Compound; Space group; Case; Theory; Remark; Result
CdSnSi2O7; C2; -; r2SCAN meta-GGA; -; directional harmonic mean hole mass ⟨1/mh*⟩⁻¹ 1.766 m_0
MgCd2Se2S; P2_1; -; DFT (PBEsol); -; "directional harmonic mean hole mass ⟨1/mh*⟩⁻¹ 0.359 m_0; enthalpy of mixing ΔH_mix from the Cmc21 end members Cd3Se2S and Mg3Se2S 5.228 meV per atom"
SnPb3F8; Pm-3m; -; WC; -; directional harmonic mean hole mass ⟨1/mh*⟩⁻¹ 2.293 m_0
CaZrO3 (calcium zirconate); Imma; -; PBE+U; -; directional harmonic mean hole mass ⟨1/mh*⟩⁻¹ 1.020 m_0
ZnCdSn2O6; R3; -; AM05; -; "directional harmonic mean hole mass ⟨1/mh*⟩⁻¹ 2.429 m_0; VRH shear modulus G 44.86 GPa; VRH Young's modulus 121.5 GPa; highest phonon frequency at q = 0 for the cell used in the calculation 594.0 cm-1; enthalpy of mixing ΔH_mix from the R-3 end members CdSnO3 and ZnSnO3 8.257 meV per atom; Poisson's ratio νH in the Hill approximation 0.354"
Li2Nb2N3F3; C2; -; DFT (PBEsol); doubtful; directional harmonic mean hole mass ⟨1/mh*⟩⁻¹ 1.138 m_0
Ge3Sn2SiN8; Pm; -; DFT (PBEsol); doubtful; directional harmonic mean hole mass ⟨1/mh*⟩⁻¹ 3.555 m_0
MgHfO3 (magnesium hafnate); C2/m; -; DFT (PBEsol); -; directional harmonic mean hole mass ⟨1/mh*⟩⁻¹ 2.012 m_0
ordered W0.5Mo0.5O3; Pm; -; rev-vdW-DF2; doubtful; directional harmonic mean hole mass ⟨1/mh*⟩⁻¹ 1.769 m_0
Hf3S4Se2; C2/m; sheet, 1 layer; PBE+D3(BJ); -; directional harmonic mean hole mass ⟨1/mh*⟩⁻¹ 0.213 m_0
InGaAl2O6; Cm; -; LAK; -; directional harmonic mean hole mass ⟨1/mh*⟩⁻¹ 2.901 m_0
Ge2CO2; I-4m2; 2D slab, N = 2 layers; PBEsol+D3(BJ); doubtful; directional harmonic mean hole mass ⟨1/mh*⟩⁻¹ 0.548 m_0
InAl2PAs2; I-4m2; -; DFT (PBEsol); -; "directional harmonic mean hole mass ⟨1/mh*⟩⁻¹ 0.201 m_0; VRH shear modulus G 35.79 GPa; VRH Young's modulus 91.91 GPa; elastic stiffness c11 127.5 GPa; elastic stiffness c12 32.36 GPa"
2H-tungsten ditelluride; -; 2D slab, N = 3 layers; MS2; -; directional harmonic mean hole mass ⟨1/mh*⟩⁻¹ 0.396 m_0
ordered GeS0.5Se0.5; P2_1/m; -; DFT-LDA; -; directional harmonic mean hole mass ⟨1/mh*⟩⁻¹ 0.469 m_0
ordered GaTe0.5S0.5; R3m; 2D slab, 1 monolayer; SCAN; -; directional harmonic mean hole mass ⟨1/mh*⟩⁻¹ 0.178 m_0
Al4InGaN6; Cm; -; DFT (PBEsol); -; "directional harmonic mean hole mass ⟨1/mh*⟩⁻¹ 0.647 m_0; enthalpy of mixing ΔH_mix from the P31m end members Al5GaN6 and In5GaN6 10.68 meV per atom"
KLaZrTiO6; I-4; -; DFT (PBEsol); -; directional harmonic mean hole mass ⟨1/mh*⟩⁻¹ 1.227 m_0
ε-indium monoselenide; -; 2D slab, N = 3 layers; r2SCAN+rVV10; -; directional harmonic mean hole mass ⟨1/mh*⟩⁻¹ 1.531 m_0
In4Al2P3As3; Cm; -; DFT-LDA; -; directional harmonic mean hole mass ⟨1/mh*⟩⁻¹ 0.132 m_0
Li4BaN2; I4_1/amd; -; DFT (PBE); -; directional harmonic mean hole mass ⟨1/mh*⟩⁻¹ 1.986 m_0
InGa2Al3As4P2; P1; -; DFT (PBEsol); -; "directional harmonic mean hole mass ⟨1/mh*⟩⁻¹ 0.189 m_0; enthalpy of mixing ΔH_mix from the Cm end members InGa2Al3P6 and InGa2Al3As6 3.099 meV per atom"
K2AgAuO4; P-1; -; WC; doubtful: the gap is so narrow that the bands may be inverted; directional harmonic mean hole mass ⟨1/mh*⟩⁻¹ 1.447 m_0
Ga4Te3SSe2; P1; -; DFT (PBE); -; "directional harmonic mean hole mass ⟨1/mh*⟩⁻¹ 0.412 m_0; enthalpy of mixing ΔH_mix from the Cc end members Ga2S2Se and Ga2Te2Se 14.70 meV per atom"